Computed values

With r²SCAN, we obtain for amorphous indium-gallium-zinc oxide with a cation ratio of In:Ga:Zn = 1:3:6 (remark: a learned potential made the glass) an average coordination number of O of 3.55.

With r²SCAN, we obtain for amorphous indium-aluminum-zinc oxide with a cation ratio of In:Al:Zn = 3:1:2 (remark: a learned potential made the glass; not checked against measurements) an average coordination number of O of 3.63.

With r²SCAN, we obtain for amorphous In-Sn-Zn oxide (In:Sn:Zn = 4:1:1) (remark: a learned potential made the glass; not checked against measurements) an average coordination number of O of 3.63.

With r²SCAN, we obtain for amorphous indium-aluminum-zinc oxide with a cation ratio of In:Al:Zn = 1:1:1 (remark: a learned potential made the glass; not checked against measurements) an average coordination number of O of 3.42.